{"formula": "bond scission of adsorbed CH3N(CH)CH2 that gives CH3N(C)CH2* and H* on molybdenum (110)", "xc": "harmonic transition-state theory on RPBE//rev-vdW-DF2", "200 °C forward rate constant, log10(k/s⁻¹)": 8.4, "300 °C forward rate constant, log10(k/s⁻¹)": 9.2, "400 °C forward rate constant, log10(k/s⁻¹)": 9.8, "log10 of the reverse rate coefficient in s⁻¹ per surface site at 300 °C, for unit coverages of the reacting species": 5.4}
{"formula": "low quartz (silicon dioxide)", "case": "Ir-for-Si substitution, net spin 1 μB at charge +2 and 0 μB at charge +1", "xc": "r2SCAN", "remark": "one charge would lose its carrier to a band; such values missed their lab check", "ħΩ (charge +2, +2/+1 configuration coordinate) [meV]": 20, "Franck–Condon relaxation energy in charge state +1 after a vertical transition from charge state +2 [eV]": 1.03, "Huang–Rhys factor S for relaxation in charge state +1 from the geometry of charge state +2": 30, "ħΩ (charge +1, +2/+1 configuration coordinate) [meV]": 25, "PL band width W(0 K) for electron capture by the +2 state [eV]": 0.54}
{"formula": "N2O adsorbed on Si(111)-(1×1)-H with monolayer H termination of the top Si atoms", "case": "coverage 0.87 per nm², reacted: split into N2 (unbound) and O (on Si), 1 N-O bond opened", "xc": "r2SCAN+rVV10", "remark": "not checked against measurements; other products may be lower", "energy of reactive adsorption from the gas phase, negative for exothermic adsorption [eV]": -3.70}
{"formula": "amorphous Si3N4 with 4.3 NH2 and 4.3 NH per nm²", "case": "reaction [CH3O3S]* + Hf(NMe2)4 → NMe2* + [CH3O3S]Hf(NMe2)3 (Hf(NMe2)4 = tetrakis(dimethylamido)hafnium) at a full inhibitor layer of methanesulfonic acid (bound by MeSO3H + NH2* → CH3SO3* + NH3; 3.4 per nm²), 1.16 nm² cell", "xc": "r2SCAN+rVV10", "remark": "not checked against measurements; its edge-sharing tetrahedra may be unusually reactive; one patch of a glass that a learned potential made; the slab has a lower form", "energy change of reaction from isolated reactants to adsorbed products [eV]": -1.35, "E(separated products) − E(separated reactants) [eV]": -0.50}
{"formula": "aqueous conversion of [TiCl(OH)4]⁻ (trigonal bipyramidal, singlet) to [TiOCl(OH)2(H2O)2]⁻ (octahedral, singlet)", "case": "balanced by liquid water", "xc": "r2SCAN-D4/SMD//B3LYP-D4 with no outer waters", "remark": "not checked against measurements", "ΔG° at 25 °C [kJ/mol]": 22.6}
{"formula": "gaseous PhCF3", "case": "name: trifluoromethylbenzene", "xc": "binary-encounter-Bethe (BEB) theory on Hartree-Fock orbitals with an ωB97M-V threshold", "remark": "not checked against measurements", "70 eV total electron ionisation (EI) cross-section [Å²]": 15.0, "100 eV total electron ionisation (EI) cross-section [Å²]": 15.3, "200 eV total electron ionisation (EI) cross-section [Å²]": 13.0, "500 eV total electron ionisation (EI) cross-section [Å²]": 8.06, "1000 eV total electron ionisation (EI) cross-section [Å²]": 5.01}
{"formula": "cubic indium(III) phosphide", "sg": "F-43m, no. 216", "case": "in shear on (001) along [100], other stresses relaxed", "xc": "PBEsol", "remark": "not checked against measurements", "γ_eng at τ_peak [%]": 28}
{"formula": "clean (-111) face of HfO2 in the monoclinic phase", "case": "surface Hf atom (bonded to 6 O, and to F of the adsorbate; 0.9 Å below the adsorbate-free surface's top heavy atom; one of 3 alike) beside reacted F2 (split into 2 × F (on Hf)), coverage 0.76 per nm²", "xc": "r2SCAN ΔSCF on r2SCAN+rVV10 geometries", "remark": "its lab check passed, but had no case like this; other products may be lower; less sure for a transition metal in a compound", "Hf 4f7/2 chemical shift referenced to the substrate's own Hf 4f7/2 line [eV]": -0.01, "Hf 4f7/2 BE shift from the substrate line (initial-state part only) [eV]": -0.20, "Hf 4f7/2 final-state shift vs. the substrate line [eV]": 0.19}
{"formula": "product complex of the vapor-phase ligand redistribution RhF6 + SiH2Cl2 → RhClF5 + SiH2ClF", "case": "quartet", "xc": "ωB97X-D3(BJ)", "entropy with respect to the infinitely separated reactants (298 K, 1 bar) [J/(mol K)]": -146.9, "F–Si distance for the extra bond between the two reactants [Å]": 1.87, "MBO of the extra F–Si bond between the two reactants": 0.56, "net Hirshfeld charge on the first reactant moiety [e]": -0.25, "Nα − Nβ on the first reactant fragment": 2.04}
{"formula": "the gas-phase dissociative electron attachment e⁻ + VO(NH2) → V(NH2)⁻ + O", "xc": "ωB97M-V//ωB97X-D3(BJ)", "remark": "not checked against measurements", "thermodynamic energy threshold E_thr at 0 K [eV]": 5.54}
{"formula": "substrate-free Hf0.5Zr0.5O2 film with a thickness of 6 cation layers, cut parallel to the (001) plane of the polar Pca21 crystal", "case": "polar axis c, Hf and Zr in alternate planes, at +3% biaxial strain, bare, faces named by its polarization as cut", "xc": "LDA on r2SCAN+rVV10 geometries", "remark": "not checked against measurements; the film left that phase as it relaxed, and what it became depends on the search", "slab excess energy over the equally strained bulk, divided by the combined area of both faces [J m-2]": 1.393, "excess energy over the strain-free bulk monoclinic polymorph (P21/c) [meV per cation]": 576.7, "E_vac(P+ face) − E_vac(P− face) [eV]": 0.00}
{"formula": "gaseous InMe2(OtBu)", "case": "name: (tert-butoxo)dimethylindium", "xc": "ωB97M-V//ωB97X-D3(BJ)", "cation energy change on optimisation from the neutral molecule's geometry [eV]": -0.82}